{"compound": "Ba3BiP", "space_group": "Pnma", "system": "neutral Ba vacancy, site 8d at 0.19 0.06 0.69, Ba-rich", "method": "r2SCAN+rVV10", "ΔE_f [eV]": 4.37}
{"compound": "FeCo7", "space_group": "Fmmm", "system": "neutral Co vacancy, site 16j at 0.25 0.25 0.13, Co-rich", "method": "r²SCAN", "ΔE_f [eV]": 1.78}
{"compound": "zirconium molybdate", "space_group": "Pmn21, #31", "system": "neutral V_O center, 2a site (0, 0.72, 0.79), O-rich conditions", "method": "r²SCAN", "ΔE_f [eV]": 3.62}
{"compound": "ZnBaTe2O7", "space_group": "Ama2, #40", "system": "neutral V_O center, 4b lattice site, (x, y, z) = (0.25, 0.48, 0.97), O-rich chemical potential limit", "method": "r²SCAN", "ΔE_f [eV]": 2.29}
{"compound": "Ag2SiS3", "space_group": "P21/c, #14", "system": "neutral V_Ag center, in the silver-rich limit, 4e position at fractional coordinates 0.01, 0.11, 0.39", "method": "r²SCAN", "ΔE_f [eV]": 0.44}
{"compound": "Hf3Te2", "space_group": "I4/mmm, #139", "system": "neutral V_Te center, Te-rich conditions", "method": "r2SCAN+rVV10", "ΔE_f [eV]": 3.26}
{"compound": "PuAcCs2O6", "space_group": "Fm-3m, #225", "system": "neutral V_Ac center, Ac-rich conditions", "method": "r²SCAN", "ΔE_f [eV]": 11.44}
{"compound": "Bi2CuZr6", "space_group": "P-62m, #189", "system": "neutral V_Zr center, zirconium-rich environment, lattice site 3f at (x, y, z) = (0.4, 0, 0)", "method": "r²SCAN", "ΔE_f [eV]": 2.46}
{"compound": "Ca5Ge2N6", "space_group": "C2/m", "system": "neutral Ge vacancy, site 4i at 0.34 0 0.92, Ge-rich", "method": "r²SCAN", "ΔE_f [eV]": 3.88}
{"compound": "Sr6YMnB6O18", "space_group": "P-1, #2", "system": "neutral V_Mn center, Mn-rich conditions", "method": "r2SCAN+U", "ΔE_f [eV]": 5.70}
{"compound": "Ga4Au7Y3", "space_group": "C2/m, #12", "system": "neutral V_Ga center, 4i site at (0.12, 0, 0.84), Ga-rich conditions", "method": "r²SCAN", "ΔE_f [eV]": 0.92}
{"compound": "cinnabar (HgS)", "space_group": "P3221", "system": "neutral S vacancy, S-rich", "method": "r2SCAN+rVV10", "ΔE_f [eV]": 1.36}